Computed values

HSE06 gives MnCo4AgTe2Se6 in R3m a net spin moment of 0.3 μB per atom.
PET-OMat-S (machine-learned potential) predicts that Hf2Mn3Fe in P63/mmc has a bulk modulus B of 160 GPa.
rMS-RPBEl gives ordered MoSe1.5Te0.5 in Pm a mean density of states in a window of roughly ±0.2 eV centred on EF of 0.194 states/eV per atom.
r2SCAN predicts that a (100) film of Mn3Ga2Al2 (about 8 Å thick (on the ordered crystal's own axes)) has a net spin moment of 1.3 μB per atom.
optPBE-vdW predicts that a sheet of TiSn2TaS8 in P2/m (3 layers) (remark: doubtful: the cells may differ in a second way, such as a distortion that only some of them made, so their differences needn't come from the stated change) has a mean density of states in a window of roughly ±0.2 eV centred on EF of 0.193 states/eV per atom.
r2SCAN predicts that a neutral gold antisite on the scandium site in AlZn2Au4Sc in R-3m (32-atom supercell) has a mean density of states in a window of roughly ±0.4 eV centred on EF of 0.326 states/eV per atom.
LDA gives a two-dimensional crystal of MnMg2I6 in P-31m (N = 2 layers) a largest local magnetic moment (spin contribution) of 4.737 μ_B.
TM gives Fe12Si3Ge in Pm-3m a net spin moment of 1.2 μB per atom.
r2SCAN predicts that a neutral gallium antisite on the antimony site (site 6 of 6) in ordered Ga0.625Al0.375As0.25Sb0.75 in Pm (32-atom supercell) has a calculated ε(lowest unoccupied) − ε(highest occupied) of 0.000 eV.
PBEsol gives the (110) surface of InCuAgHf in F-43m (film 6.9 angstroms in thickness) a specific surface energy of 1.4 J m⁻².
HSE06 gives cobalt incorporated on the aluminum sublattice in B2 AlPd in Pm-3m (1-in-16 replacement) (remark: doubtful) a ΔE_sub of 0.8 eV.
r2SCAN gives a neutral vacant titanium site (site 3 of 3) in Ti2S3 in P-31c (40-atom supercell) a mean density of states in a window of roughly ±0.4 eV centred on EF of 0.561 states/eV per atom.
r2SCAN gives a neutral magnesium antisite on the zinc site (14-fold site) in Zn9Cu3Mg in P-1 (26-atom supercell) an average outward movement of the atoms coordinating the defect site of 0.026 Å and a maximum atomic displacement in the host lattice of 0.214 Å.
PBEsol gives Mg2Pb3BaF12 in Amm2 a directionally averaged hole effective mass (harmonic mean) of 1.782 m₀.
SOGGA predicts that the (100) surface of CaCuSn in P4/nmm (6.7 Å film) (remark: doubtful: it includes the strain energy of another functional's geometry) has a specific surface energy of 1.0 J m⁻².
BLYP predicts that MnTiLaB2 in F222 has a mean density of states in a window of roughly ±0.4 eV centred on EF of 0.890 states/eV per atom, a spin polarisation in the vicinity of the Fermi level of -2.48 % and a largest local magnetic moment (spin contribution) of 1.462 μ_B.
HSE06 predicts that tantalum incorporated on the vanadium sublattice in IrV3Zr2 in R-3m (1-in-12 replacement) has a ΔE_sub of 0.2 eV.
HISS gives the (010) surface of CuYBaSe3 in P21/m (film 6.1 angstroms in thickness) (remark: doubtful: it includes the strain energy of another functional's geometry) a specific surface energy of 0.8 J m⁻².
EV93 predicts that the (001) surface of Sc3Te4 in C2/m (film 12.6 angstroms in thickness) has a mean density of states in a window of roughly ±0.2 eV centred on EF of 0.536 states/eV per atom.
PBEsol predicts that barium incorporated on the potassium sublattice in KBrF4 in I4/mcm (1-in-4 replacement) has a ΔE_sub of -2.4 eV.
r2SCAN gives the (010) surface of Ag2GeS2Te in Imm2 (film 5.9 angstroms in thickness) a CBM depth below vacuum of 4.5 eV.
PBEsol+D3 predicts that a two-dimensional crystal of CdAt2 in R-3m (1 layer thick) has an ionization potential (IP) of 5.7 eV.
PBEsol gives Bi substituting for Se (next to 1 Ba, 3 Sn and 2 Sr) in BaSrSn2Se4 in P2/m (1 in 16) a lattice constant a of 7.604 Å, a b lattice parameter of 4.407 Å, a c of 7.593 Å, an avg. dopant–NN distance (6 neighbors) of 3.201 Å and a relative change in mean atomic volume of 1.125 %.
SevenNet-0 (machine-learned potential) gives CuMnBa4Si6 in Fmm2 (remark: not the ground state) a polycrystalline transverse sound velocity of 2.122 km/s and a Debye temperature ΘD from the average sound velocity of 238.9 K.